Computed values

## Br1 Ca1 Cl1 (No. 113), superlattice with a 2 + 2 repeat
PBEsol results
average electronic part of the relative permittivity: 3.055
direction-averaged n(0): 1.748
signed birefringence (n<sub>ε</sub> − n<sub>ω</sub>): 0.025

## Cs3 Rb3 Se5 Te1 (No. 157), superlattice with a 1 + 1 repeat
PBEsol results
remark: doubtful
average electronic part of the relative permittivity: 4.209
direction-averaged n(0): 2.052

## Ca1 Cd1 O6 Si2 (No. 123), superlattice with a 1 + 1 repeat
PBEsol results
average electronic part of the relative permittivity: 4.098
direction-averaged n(0): 2.024
signed birefringence (n<sub>ε</sub> − n<sub>ω</sub>): -0.004